At the r2SCAN+rVV10 with HSE06 band edges level, a hexagonal Hf(0001) contact to monoclinic CaGa4O7(100) (remark: this method failed a lab check: a barrier's change between two metals on one substrate) shows an electron Schottky barrier of 0.0391 eV and a hole Schottky barrier of 4.45 eV.
At the r2SCAN+rVV10 with HSE06 band edges level, a hexagonal Zr(10-10) contact to monoclinic HfZrO4(001) [ferroelectric hafnia (100)] (remark: this method failed a lab check: a barrier's change between two metals on one substrate) shows an electron Schottky barrier of 1.19 eV and a hole Schottky barrier of 4.53 eV.
According to r2SCAN+rVV10 with HSE06 band edges, a cubic SrHg(110) contact to cubic C(100), fit 2 (remark: this method failed a lab check: a barrier's change between two metals on one substrate) has an electron Schottky barrier of 4.17 eV and a hole Schottky barrier of 1.14 eV.
According to r2SCAN with HSE06 band edges, Pt2Ge on GaAs(001) (remark: this method failed a lab check: a barrier's change between two contacts on one III–V crystal; this method failed a lab check: a barrier's change between two nitrides or other such compounds on Si or Ge) has an electron Schottky barrier of 0.821 eV and a hole Schottky barrier of 0.405 eV.
According to r2SCAN+rVV10 with HSE06 band edges, R-3m Bi3Se4(0001) on I-42d AgGaTe2(101) (remark: this method failed a lab check: a barrier's change between two metals on one substrate) has an electron Schottky barrier of 0.664 eV and a hole Schottky barrier of 0.394 eV.
According to r2SCAN+rVV10 with HSE06 band edges, Fm-3m LaSe(100) on Cmc21 Bi2SiO5(110) (remark: this method failed a lab check: a barrier's change between two metals on one substrate) has an electron Schottky barrier of 0.371 eV and a hole Schottky barrier of 3.37 eV.
At the r2SCAN+rVV10 with HSE06 band edges level, a face-centered cubic Au(111) contact to inverse perovskite K3AuO(110) (remark: this method failed a lab check: a barrier's change between two metals on one substrate) shows an electron Schottky barrier of 0.903 eV and a hole Schottky barrier of 0.505 eV.
According to r2SCAN+rVV10 with HSE06 band edges, Pt(001)/Si-terminated La2SiO5(010) has an electron Schottky barrier of 3.05 eV.